Simulation summary

According to DFT-r2SCAN, SmRu₂Si₂ (No. 139) has a density of 8.01 g/cm³, an energy above competing phases of -174 meV/atom and a states at Fermi level of 0.42 per eV per atom.

At the r2SCAN+rVV10 level, K₂Na₂SiSe₄ (No. 37) shows a density of 3.03 g/cm³ and a cohesive energy of 3.33 eV/atom.

According to r2SCAN+rVV10, Ra₃BiO₃Br₃ (No. 62) has a density of 6.70 g/cm³, an energy above competing phases of 8 meV/atom and a cohesive energy of 4.46 eV/atom.

According to DFT-r2SCAN, UIrSi (Pnma) has a density of 14.00 g/cm³, an energy above competing phases of 14 meV/atom, a cohesive energy of 6.59 eV/atom and a states at Fermi level of 0.69 per eV per atom.

According to DFT-PBE, Ta₂Ni₃Si (No. 194) has a density of 11.99 g/cm³, an energy above competing phases of 42 meV/atom, a cohesive energy of 6.32 eV/atom and a states at Fermi level of 1.35 per eV per atom.

According to DFT-r2SCAN, CaPoO₃ (No. 173) has a density of 5.19 g/cm³, an energy above competing phases of 100 meV/atom and a cohesive energy of 4.46 eV/atom.

According to DFT-PBE, LiMnCrCl₆ (No. 146) has a density of 2.75 g/cm³, an energy above competing phases of 37 meV/atom and a cohesive energy of 3.30 eV/atom.

At the BEEF-vdW level, LaScTe₃ (No. 62) shows a density of 5.77 g/cm³.